Formula; Space group; Case; Method; Result
orthorhombic GeRu3O8; Pmmm; -; SCAN; ρ 6.78 g/cm3
orthorhombic Sc3O4; Cmcm; -; PBEsol; compression modulus 192 GPa
rhombohedral Zr3As2Se2; R-3m; -; r²SCAN; "second-largest principal plasma energy ħω_p as a fraction of the largest 1; solar-weighted absorptance of a planar surface 55 %; luminous transmittance in daylight (10 nm film) 43 %; plasmonic FOM (−Re ε/Im ε) at 633 nm 0.00; optical reflectance for 633 nm light 30 %; polarization contrast in reflectance at 633 nm 1 points"
Ga7Te10; R32; -; r2SCAN+rVV10; compression modulus 25 GPa
orthorhombic LaTiCrB6; Imm2; -; r²SCAN; "largest atomic magnetic moment 1.24 μB; magnetization 0.00 T; magnitude of the spin polarization at the Fermi level 0.00 %; energetic preference for ferromagnetism over the lowest-lying alternative ordering -17 meV per magnetic atom"
LiAl(CN2)2; I-42d; -; B3LYP; "ε∞ 2.75; lowest optical phonon frequency at Γ 66 1/cm; highest zone-centre vibrational frequency including the LO shift 2314 1/cm"
ε-gallium selenide; -; -; r²SCAN; theoretical Kane energy at the minimum direct band gap 3.13 eV
tetragonal NaInSb2; P-421m; temperature: 600, bands: hse06, carriers: holes, doping: 19; perturbation theory (r2SCAN); AMSET input high-frequency relative permittivity 14.2